Computed values

DFT-LDA gives ordered GeS0.25Se0.75 (Pm, no. 6) (at 1 GPa) a conduction-band effective mass of 0.20 m0.
rVV10 gives WMoTe4 (P-6m2) a conduction-band effective mass of 0.50 m0.
DFT (PBE) gives KCuH2Te2 (Pm, no. 6) (on the lattice of KNaH2Te2) (remark: doubtful) a conduction-band effective mass of 0.31 m0.
mBJ gives SnZnO2 (P4mm) (at 1.5 GPa) a conduction-band effective mass of 0.53 m0.
r2SCAN+D3(BJ) gives HfSn3S8 (C2/m) a conduction-band effective mass of 0.47 m0.
DFT (PBE) predicts that GaAl2PAs2 (P3m1, no. 156) has a conduction-band effective mass of 0.09 m0.
RPBE gives hexagonal tungsten(VI) oxide (P6/mmm, no. 191) (+1% uniaxial strain along [1-100]) a conduction-band effective mass of 0.25 m0. In the lab, unstrained WO3 (P21/c) shows an electron mass of 0.9 m_e (298 K, approximate value).
DFT (PBEsol) gives the cerium hafnium oxide Ce3HfO8 (C2/m, no. 12) (remark: doubtful) a conduction-band effective mass of 6.28 m0.